Computed values

compound	symmetry	theory	remark	energy of formation [eV/atom]
H4 Pd1 Rb2	P42/mnm, #136	DFT (PBEsol)	-	-0.31
Br4ICl3	Imm2	PET-OMAD-S+D3(BJ) (machine-learned potential)	-	-0.40
Hf1 Pt1 Rh2	P4/mmm, #123	DFT-LDA	-	-0.94
HfZr2TiO8	Imm2	LAK	doubtful: it includes the strain energy of another functional's geometry	-3.70
Ga1 La1 O1 S2	Pca21, #29	r2SCAN+D3(BJ)-ATM	doubtful: it includes the strain energy of another functional's geometry	-2.23
Li2 Pb2 Se3	C2/m, #12	PET-OMat-S (machine-learned potential)	-	-0.83
As2 Ga4 In1 N3	R3m, #160	vdW-DF2	-	0.00
Cs1 F6 Nb1	R-3m, #166	SCAN+rVV10	-	-3.42
ordered InP0.6As0.4	C2, #5	PET-OMAD-S (machine-learned potential)	-	-0.20
Cl6 Cs1 Sb1 Zn1	P312, #149	PET-OMat-S (machine-learned potential)	-	-1.40
Co1 Ru1 Sc2	P4/mmm, #123	BEEF-vdW	-	-0.47
Mg2HgZn3Te6	P3m1	optB88-vdW	doubtful: it includes the strain energy of another functional's geometry	-0.53
In1 Mg2 Na1 S3 Se1	Cm, #8	HSE06 hybrid DFT	-	-1.24
BaPtZn2	R-3m	HSE06 hybrid DFT	-	-0.57
Hf1 Mo2 Ru4 Si5	I4/mmm, #139	DFT (PBEsol)	-	-0.56
Au2 F8 Mg1	C2/m, #12	HSE06+D3(BJ)	-	-1.71